DFT results

Cu3VTe2S2 [Cmm2, orthorhombic], (110) face, against: TiO2 by band alignment (HSE06, as a correction to r2SCAN+rVV10) -> HSE06 conduction band minimum of the most stable surface referenced to the rutile TiO2 CBM 1.64 eV, energy barrier for hole transfer from rutile-phase TiO2 calculated with HSE06 -3.79 eV, HSE06 minimum band offset relative to rutile TiO2 -3.79 eV
KNi2P4 [I4/mmm], (101) surface, no spin by GGA-PBEsol -> work function Φ 3.13 eV
NaSn2As3 [Cmc2_1, orthorhombic] by r2SCAN+rVV10 -> G 14 GPa, Young's modulus (Y) 34 GPa
ScFeSi [Pnma, orthorhombic] by r²SCAN -> mass density 4.64 g/cm³, ΔE vs. competing phases -5 meV/atom, atomisation energy per atom 5.06 eV per atom, DOS at the Fermi level 0.41 per eV per atom